First-principles data

According to r2SCAN, the neutral In_Pt defect (site 2 of 4) in Ti2Pt9In [P4/mmm] (24-atom cell) has an average displacement of first-nearest-neighbor atoms away from the defect site of 0.047 Å and a max. displacement of host atoms of 0.133 Å.
At the r2SCAN level, the neutral V_Pd defect in MgPd2Au5 [Pbam] (32-atom cell) shows an average displacement of first-nearest-neighbor atoms away from the defect site of -0.030 Å and a max. displacement of host atoms of 0.059 Å.
At the r2SCAN level, a neutral Au vacancy (14-fold site) in Au3AgZn4 [R-3m] (32-atom cell) shows an average displacement of first-nearest-neighbor atoms away from the defect site of -0.068 Å and a max. displacement of host atoms of 0.321 Å.
According to r2SCAN, the neutral Mg_Zn defect (14-fold site) in MgCu3Zn9 [P-1] (26-atom cell) has an average displacement of first-nearest-neighbor atoms away from the defect site of 0.026 Å and a max. displacement of host atoms of 0.214 Å.
At the r2SCAN level, the neutral V_Si defect (next to 3 Si) in Sn3Si4C3 [Cm] (30-atom cell) shows an average displacement of first-nearest-neighbor atoms away from the defect site of -0.472 Å and a max. displacement of host atoms of 0.689 Å.
According to r2SCAN, a neutral Ir vacancy in SrCa2Ir [Cmcm] (24-atom cell) has an average displacement of first-nearest-neighbor atoms away from the defect site of 0.111 Å and a max. displacement of host atoms of 0.167 Å.
According to r2SCAN, a neutral Pt vacancy (site 2 of 4) in Pt9Zn2In [P4/mmm] (24-atom cell) has an average displacement of first-nearest-neighbor atoms away from the defect site of -0.040 Å and a max. displacement of host atoms of 0.094 Å.
At the r2SCAN level, the neutral V_O defect in La6Al2O [Fm-3m] (36-atom cell) shows an average displacement of first-nearest-neighbor atoms away from the defect site of -0.092 Å and a max. displacement of host atoms of 0.092 Å.